Calculations on La on Hf's site next to Si on Hf's site in HfZrO4 (space group Pc) (polar orthorhombic phase, Hf and Zr in alternate (001) planes, charge 0, spin 1/2, about C1 symmetry, nucleus: La with 8 O at 2.32 to 2.91 Å, part of the defect, 4.56 Å from the atom with the most spin) with PBEsol on HSE06 geometries (remark: a lower, rearranged state exists; the isotropic part lacks core polarization) yield an isotropic ¹³⁹La hyperfine coupling a of 30.7 MHz and an axial ¹³⁹La hyperfine coupling b (A∥ = a + 2b) of 10.9 MHz.

With PBEsol on HSE06 geometries, we obtain for a complex of an O vacancy and a Hf-on-La substitution in hexagonal lanthanum sesquioxide (charge -3, spin 1, on the O site with 4 La at a mean 2.39 Å, about Cs symmetry, nucleus: La with 6 O at 2.40 to 3.03 Å, 3.69 Å from the atom with the most spin, mean of 2 alike) (remark: hardly checked against measurements for such a metal; the ground state is unsure; the orbital term is left out, and may be large; the isotropic part lacks core polarization) an isotropic ¹³⁹La hyperfine coupling a of 75.7 MHz and an axial ¹³⁹La hyperfine coupling b (A∥ = a + 2b) of 9.00 MHz.

With PBEsol on HSE06 geometries, we obtain for a complex of a Zr-on-Hf substitution and a La-on-Hf substitution in monoclinic hafnium(IV) oxide (space group P21/c, no. 14) (charge +2, spin 3/2, about C1 symmetry, nucleus: La with 7 O at 2.34 to 2.42 Å, part of the defect, 4.31 Å from the atom with the most spin) (remark: the isotropic part lacks core polarization) an isotropic ¹³⁹La hyperfine coupling a of 56.1 MHz and an axial ¹³⁹La hyperfine coupling b (A∥ = a + 2b) of -11.6 MHz.